First-principles data

orthorhombic AuRb3Br2 [Immm, no. 71] | SG4 (remark: without LO-TO splitting) | highest phonon wavenumber at q = 0 (without LO–TO splitting): 80 cm^-1
hexagonal Li6AsP [P-6m2, no. 187], 1 + 1 superlattice | GGA-PBEsol | highest phonon frequency at q = 0 for the cell used in the calculation: 480.2 cm^-1
monoclinic Ge2Te5 [C2/m, no. 12] | WC (remark: doubtful: it includes the strain energy of another functional's geometry) | formation energy from the elements: 0.03 eV per atom
hexagonal SnYCu [P6_3mc, no. 186] | DFT-LDA | frequency of the lowest Γ-point optical mode (negative values denote imaginary frequencies): 104.3 cm^-1
trigonal SiSn [P3m1, no. 156] | HISS | computed E_gap: 0.00 eV
β-Cu3Ti, -1.5% uniaxial strain along [100], other dimensions held | EAM (force field) | strain energy per atom: 2.021 meV/atom | σ_uniaxial (tensile > 0): -3.348 GPa
AgRhTe2 [R-3m] | r²SCAN | bulk elastic modulus: 66 GPa
YTi2InC [P4/mmm] | WC | density of states within about 0.2 eV of the Fermi energy: 0.829 states/eV per atom
orthorhombic In2La3 [Immm, no. 71], -3.6% biaxial strain in the (010) plane, other dimensions held | HSE | frequency of the lowest Γ-point optical mode (negative values denote imaginary frequencies): -34.06 cm^-1
cubic Ti3TaC4 [Pm-3m, no. 221] | HSE | computed E_gap: 0.00 eV
rhombohedral Mg3CdSe4 [R-3m, no. 166] | r²SCAN | computed E_gap: 1.60 eV
tetragonal Al6Pt4RhCo [I4/mmm, no. 139] | PET-OMat-S (machine-learned potential) (remark: without LO-TO splitting) | highest phonon wavenumber at q = 0 (without LO–TO splitting): 338 cm^-1